Computed values

Compound, Space group, Theory, Result
IrMo, #123, DFT (r2SCAN), interband part of Im ε(ω) at a photon energy of 3 eV 30; interband part of Im ε(ω) at a photon energy of 5 eV 14
Au4Ag2Ba, #139, DFT (r2SCAN), interband part of Im ε(ω) at a photon energy of 0.5 eV 23; interband part of Im ε(ω) at a photon energy of 0.75 eV 14; interband part of Im ε(ω) at a photon energy of 1 eV 14; interband part of Im ε(ω) at a photon energy of 1.25 eV 20; interband part of Im ε(ω) at a photon energy of 1.5 eV 30; interband part of Im ε(ω) at a photon energy of 2 eV 17
Zn9Sc2La, #166, DFT (r2SCAN), interband part of Im ε(ω) at a photon energy of 3 eV 13; interband part of Im ε(ω) at a photon energy of 5 eV 12
RuNb2B2, #127, DFT (r2SCAN), interband part of Im ε(ω) at a photon energy of 0.5 eV 70; interband part of Im ε(ω) at a photon energy of 0.75 eV 68; interband part of Im ε(ω) at a photon energy of 1 eV 37; interband part of Im ε(ω) at a photon energy of 1.25 eV 34; interband part of Im ε(ω) at a photon energy of 1.5 eV 31; interband part of Im ε(ω) at a photon energy of 2 eV 23
V2CaAs2, #139, DFT (r2SCAN), interband part of Im ε(ω) at a photon energy of 3 eV 9.9; interband part of Im ε(ω) at a photon energy of 5 eV 11
CoWP, #11, DFT (r2SCAN), interband part of Im ε(ω) at a photon energy of 0.5 eV 59; interband part of Im ε(ω) at a photon energy of 0.75 eV 49; interband part of Im ε(ω) at a photon energy of 1 eV 41; interband part of Im ε(ω) at a photon energy of 1.25 eV 31; interband part of Im ε(ω) at a photon energy of 1.5 eV 26; interband part of Im ε(ω) at a photon energy of 2 eV 25
Al2IrV, #123, DFT (r2SCAN), interband part of Im ε(ω) at a photon energy of 3 eV 16; interband part of Im ε(ω) at a photon energy of 5 eV 7.8
Al2PtV, #123, DFT (r2SCAN), interband part of Im ε(ω) at a photon energy of 0.5 eV 17; interband part of Im ε(ω) at a photon energy of 0.75 eV 23; interband part of Im ε(ω) at a photon energy of 1 eV 32; interband part of Im ε(ω) at a photon energy of 1.25 eV 31; interband part of Im ε(ω) at a photon energy of 1.5 eV 23; interband part of Im ε(ω) at a photon energy of 2 eV 13
SnGa3Rh4Sr2, #115, DFT (r2SCAN), interband part of Im ε(ω) at a photon energy of 3 eV 7.8; interband part of Im ε(ω) at a photon energy of 5 eV 3.8
Cu2CaSi, #160, DFT (r2SCAN), interband part of Im ε(ω) at a photon energy of 0.5 eV 15; interband part of Im ε(ω) at a photon energy of 0.75 eV 4.4; interband part of Im ε(ω) at a photon energy of 1 eV 28; interband part of Im ε(ω) at a photon energy of 1.25 eV 21; interband part of Im ε(ω) at a photon energy of 1.5 eV 14; interband part of Im ε(ω) at a photon energy of 2 eV 9.4
PtLa2Si2, #12, DFT (r2SCAN), interband part of Im ε(ω) at a photon energy of 0.5 eV 47; interband part of Im ε(ω) at a photon energy of 0.75 eV 32; interband part of Im ε(ω) at a photon energy of 1 eV 21; interband part of Im ε(ω) at a photon energy of 1.25 eV 17; interband part of Im ε(ω) at a photon energy of 1.5 eV 18; interband part of Im ε(ω) at a photon energy of 2 eV 17
RhAs4, P21/c, DFT (r2SCAN), interband part of Im ε(ω) at a photon energy of 3 eV 18; interband part of Im ε(ω) at a photon energy of 5 eV 14
Al2Ga2MgLa, #164, DFT (r2SCAN), interband part of Im ε(ω) at a photon energy of 0.5 eV 95; interband part of Im ε(ω) at a photon energy of 0.75 eV 73; interband part of Im ε(ω) at a photon energy of 1 eV 51; interband part of Im ε(ω) at a photon energy of 1.25 eV 39; interband part of Im ε(ω) at a photon energy of 1.5 eV 30; interband part of Im ε(ω) at a photon energy of 2 eV 23
ZnCuYSi2, #119, DFT (r2SCAN), interband part of Im ε(ω) at a photon energy of 3 eV 17; interband part of Im ε(ω) at a photon energy of 5 eV 9.8
Sr2PdSi, R3m, r²SCAN+rVV10, interband part of Im ε(ω) at a photon energy of 3 eV 3.1; interband part of Im ε(ω) at a photon energy of 5 eV 3.3
PtPd2Te6, #12, r²SCAN+rVV10, interband part of Im ε(ω) at a photon energy of 0.5 eV 19; interband part of Im ε(ω) at a photon energy of 0.75 eV 26; interband part of Im ε(ω) at a photon energy of 1 eV 23; interband part of Im ε(ω) at a photon energy of 1.25 eV 24; interband part of Im ε(ω) at a photon energy of 1.5 eV 25; interband part of Im ε(ω) at a photon energy of 2 eV 23
Pd4La2GeP3, #99, DFT (r2SCAN), interband part of Im ε(ω) at a photon energy of 3 eV 10; interband part of Im ε(ω) at a photon energy of 5 eV 8.7
GaZnAgMg2, #11, DFT (r2SCAN), interband part of Im ε(ω) at a photon energy of 3 eV 12; interband part of Im ε(ω) at a photon energy of 5 eV 2.1
Sn3ZnPt4Y2, #115, DFT (r2SCAN), interband part of Im ε(ω) at a photon energy of 3 eV 11; interband part of Im ε(ω) at a photon energy of 5 eV 6.8
TiNi4Ge, C2/m, DFT (r2SCAN), interband part of Im ε(ω) at a photon energy of 0.5 eV 60; interband part of Im ε(ω) at a photon energy of 0.75 eV 46; interband part of Im ε(ω) at a photon energy of 1 eV 35; interband part of Im ε(ω) at a photon energy of 1.25 eV 28; interband part of Im ε(ω) at a photon energy of 1.5 eV 22; interband part of Im ε(ω) at a photon energy of 2 eV 21
La6Pt2AsSe3, C2/m, r²SCAN+rVV10, interband part of Im ε(ω) at a photon energy of 0.5 eV 52; interband part of Im ε(ω) at a photon energy of 0.75 eV 30; interband part of Im ε(ω) at a photon energy of 1 eV 15; interband part of Im ε(ω) at a photon energy of 1.25 eV 8.0; interband part of Im ε(ω) at a photon energy of 1.5 eV 5.8; interband part of Im ε(ω) at a photon energy of 2 eV 3.3
TbFe2Ge2, I4/mmm, DFT (r2SCAN), interband part of Im ε(ω) at a photon energy of 3 eV 10; interband part of Im ε(ω) at a photon energy of 5 eV 9.4
SrPdGa, P21/c, DFT (r2SCAN), interband part of Im ε(ω) at a photon energy of 0.5 eV 72; interband part of Im ε(ω) at a photon energy of 0.75 eV 54; interband part of Im ε(ω) at a photon energy of 1 eV 35; interband part of Im ε(ω) at a photon energy of 1.25 eV 23; interband part of Im ε(ω) at a photon energy of 1.5 eV 21; interband part of Im ε(ω) at a photon energy of 2 eV 14
Rh3Zr2Y, #123, DFT (r2SCAN), interband part of Im ε(ω) at a photon energy of 0.5 eV 50; interband part of Im ε(ω) at a photon energy of 0.75 eV 31; interband part of Im ε(ω) at a photon energy of 1 eV 25; interband part of Im ε(ω) at a photon energy of 1.25 eV 20; interband part of Im ε(ω) at a photon energy of 1.5 eV 18; interband part of Im ε(ω) at a photon energy of 2 eV 12